{"formula": "Cu2STe", "sg": "P4mm", "case": "sheet, 4 layers", "xc": "r2SCAN meta-GGA", "remark": "doubtful", "WF [eV]": 5.01}
{"formula": "ordered W0.5Mo0.5Se2", "case": "P substitutional on Se (next to 2 Mo and 1 W) in a sheet, sublattice concentration 1/24", "xc": "r2SCAN meta-GGA", "remark": "doubtful", "WF [eV]": 5.55}
{"formula": "FeCo", "case": "(110) film, about 10 Å thick, with Ti for the outermost Co", "xc": "r2SCAN meta-GGA", "remark": "doubtful", "WF [eV]": 4.52}
{"formula": "hexagonal Mo2N(10-10) slab", "sg": "P63/mmc", "case": "d_slab = 5.0 Å", "xc": "DFT (PBE)", "WF [eV]": 4.64, "expt.": "Mo2N (phase not stated): work function = 5.33 eV"}